Within r²SCAN+rVV10, the reaction Hf(OiPr)4 → C12H27HfO4* + H* (by C-H scission; Hf(OiPr)4 = tetraisopropoxohafnium) at a full inhibitor layer of aniline (bound by aniline → C6H6N* + ½ H2; 2.7 per nm²) on clean W(110) (slab cell with a surface area of 1.48 nm²) is found to have an atoms-in-molecules (AIM) charge of the reacting C atom at the transition state of -0.21 e and an atoms-in-molecules (AIM) charge of the reacting H atom at the transition state of -0.15 e. Within r²SCAN+rVV10, the reaction HfCp(NMe2)3 → C11H22HfN3* + H* (by C-H scission; HfCp(NMe2)3 = (cyclopentadienyl)tris(dimethylamido)hafnium) at a full inhibitor layer of benzenethiol (bound by PhSH → C6H5S* + ½ H2; 1.9 per nm²) on clean Ru(0001) (slab cell with a surface area of 1.57 nm²) (remark: the inhibitors move aside, over an unknown barrier) is found to have an atoms-in-molecules (AIM) charge of the reacting C atom at the transition state of -0.27 e and an atoms-in-molecules (AIM) charge of the reacting H atom at the transition state of -0.01 e.